[HSE06 on r²SCAN+rVV10 geometries] T-phase (P42/nmc) ZrO2 (001) film with 8 layers of metal ions and vacuum on both sides, Miller indices referred to a 3.6 × 3.6 × 5.2 Å cell, 2 H2O adsorbed per 26 Å² surface cell on each side (remark: not checked against measurements): ΔE_bulk of the parent phase relative to the m-phase (P21/c) = 95.3 meV per cation
[HSE06 (partly with r²SCAN force constants) + T-matrix and Boltzmann transport] zinc-blende GeSi (space group F-43m, no. 216), Pb incorporated on the Ge sublattice, ordered structure, neutral charge state, defect concentration 1×10²⁰ cm⁻³ (remark: the same calculation in r2SCAN missed its lab check; the real, disordered material conducts heat much less well): lattice thermal conductivity (T = 300 K, boundary mean free path Λb = 20 nm) = 8.24 W/(m·K), lattice thermal conductivity (T = 300 K, boundary mean free path Λb = 100 nm) = 16.8 W/(m·K), lattice thermal conductivity (T = 300 K, boundary mean free path Λb = 1000 nm) = 27.0 W/(m·K)
[PBEsol] tetragonal (P42/nmc) phase of ZrO2 doped with La on 6.25% of cation sites, with 1.56% of the O sites vacant for charge compensation, in-plane lattice fixed to the polar phase's (111) plane at -3% biaxial strain, most stable orientation of this phase, one Zr30La2O63 special quasirandom structure (remark: not checked against measurements; the tetragonal cell is distorted, and is tetragonal only on average): one third of the trace of the optical dielectric tensor = 5.29
[r²SCAN with a full core hole] amorphous InGaZnO4, O atom (neighbours Ga at 1.85 Å (which has 4 O), Zn at 1.94 Å (4 O), Ga at 1.95 Å (5 O)), defect-free, quenched sample 8, 1 eV broadening, energy scale calibrated to ZnO's measured peak (remark: not checked against measurements; a learned potential made the glass): maximum cross section σ_max of the sole O K-edge absorption peak = 1.23 Mb
[r2SCAN] NiSi (space group Pnma), free-standing 0.83 nm thick (010) film, 5 atomic layers: DOS at EF = 0.317 states/(eV atom)
[PBEsol ΔSCF on r²SCAN+rVV10 geometries] gaseous dichlorobis(cyclopentadienyl)hafnium (HfCp2Cl2), Cl atom (bonded to Hf; one of 2 alike), isolated, in vacuum (remark: its lab check passed, but lacked some of these elements): EB(Cl 2p3/2) (E_vac = 0, calibrated to one experimental line) = 204.28 eV, Cl 2p3/2 binding energy minus that of Cl bonded to H in gaseous HCl = -3.11 eV
[r²SCAN-D4/SMD//B3LYP-D4] aqueous cleavage of the Si-Si bond of Si(AsH2)(SiH3)(OH)-SiH3 (a cluster model of silicon with arsenic) by HF2⁻, extra explicit waters: 3, etchant: 1 M, mechanism: associative (remark: this method missed its lab check; the change with temperature is unreliable): log10(k_Eyring/s⁻¹) per bond at 80 °C with 1 mol/L etchant = 0.6
[ωB97M-V//ωB97X-D3(BJ)] SiClBr⁺ + Br dissociation pathway of isolated SiClBr2⁺ (remark: not checked against measurements): ΔE of dissociation at 0 K = 3.80 eV
[transition-state theory on r²SCAN+rVV10] amorphous SiO2 with 4.1 OH per nm², reaction [C4H10O3P]* + Ru(tmm)(CO)3 → [C4H10O3P]Ru(tmm)(CO)2* + CO (Ru(tmm)(CO)3 = tricarbonyl(trimethylenemethane)ruthenium) at a full inhibitor layer of butylphosphonic acid (bound by BuPO3H2 + OH* → PC4H10O3* + H2O; 3.4 per nm²), 1.45 nm² cell, gas at 10 Pa (remark: not checked against measurements; one patch of a glass that a learned potential made; the slab has a lower form; with estimated vibrations): Arrhenius activation energy of the gaseous product's desorption step, 250 °C = 0.32 eV, log10 of the prefactor of desorption of the gaseous product in s⁻¹ at 250 °C = 15.1, lg(k_des/s⁻¹) for gaseous product desorption, T = 250 °C = 12.0
[HSE06] diamond cubic silicon (space group Fd-3m, no. 227), C-S pair (C_Si–S_Si), charge +1, spin 1/2, about C3v symmetry, nucleus: Si with 4 Si at 2.34 to 2.41 Å, 3.75 Å from the atom with the most spin, mean of 6 alike (remark: sensitive to the k-mesh): Voronoi spin population of the atom = 0.012 electrons, s contribution to the site's PAW-sphere spin magnetisation = 0.001 electrons, Np↑ − Np↓ in the atom's PAW sphere = 0.004 electrons
[r²SCAN+rVV10] amorphous silicon oxycarbide with 9% C and no H (modelled as Si42C10O64), reaction Si-O + H2 → Si-H + H-O of one molecule with one Si-O bond, at one 1.61 Å bond picked as typical, with the attacked Si bonded to 4 O, and the leaving O to 2 Si at an angle of 129° to the bond, at the transition state (remark: the glass is a bond-switching model; the attacked bond doesn't fully break): Bader charge on the attacked Si atom = 3.21 e, leaving O Bader charge = -1.52 e, net Bader charge on the reacting molecule's attacking H = -0.59 e, QTAIM charge of the transferred H atom = 0.54 e
[r²SCAN+rVV10] P21/c ZrO2 with 12.5% of the cations replaced by Ga, charge-balanced by O vacancies at 3.12% site concentration, in-plane lattice fixed to the polar phase's (001) plane at +2% biaxial strain, most stable orientation of this phase, one Zr28Ga4O62 special quasirandom structure: ECN(Ga) = 5.1, average bond distance of Ga to its bonded neighbors = 1.978 Å, ECN(Zr) = 6.4, average bond distance of Zr to its bonded neighbors = 2.131 Å, ECN(O) = 3.3, average bond distance of O to its bonded neighbors = 2.113 Å
[binary-encounter-Bethe (BEB) theory on Hartree-Fock orbitals with an ωB97M-V threshold] gaseous Mo(EtCp)(CO), name: carbonyl(ethylcyclopentadienyl)molybdenum (remark: not checked against measurements; Hartree-Fock's electronic state may differ from DFT's): electron-impact total ionization cross section (TICS) at 50 eV = 23.1 Å², electron-impact total ionization cross section (TICS) at 70 eV = 24.5 Å², electron-impact total ionization cross section (TICS) at 100 eV = 23.9 Å², electron-impact total ionization cross section (TICS) at 200 eV = 19.0 Å², electron-impact total ionization cross section (TICS) at 500 eV = 11.2 Å², electron-impact total ionization cross section (TICS) at 1000 eV = 6.84 Å²
[CCSD(T)//ωB97X-D3(BJ)] the gas-phase dissociative ionization e⁻ + LaCl2(SMe) → LaCl(SMe)⁺ + Cl + 2 e⁻ (remark: not checked against measurements): thermochemical threshold at 0 K = 10.86 eV
[ωB97X-D3(BJ)] gaseous Ge(OMe)4⁻, doublet, anion of: tetramethoxygermane: zero-point energy = 4.513 eV
[a collision-limit estimate on ωB97M(2)//PBE0-D3(BJ)] gas-phase reaction Rh(hfac)(cod) → Rh(cod) + hfac, cod: 1,5-cyclooctadiene, hfac: hexafluoroacetylacetonato (remark: not checked against measurements): log10 of the upper limit to the high-pressure-limit rate constant (s⁻¹) at 200 °C = -31.5, log10 of the upper limit to the high-pressure-limit rate constant (s⁻¹) at 300 °C = -22.1, log10 of the upper limit to the high-pressure-limit rate constant (s⁻¹) at 400 °C = -15.6